As$_2$SbSn (space group R3m) / DFT (LDA) / heat of formation 0.03 eV atom⁻¹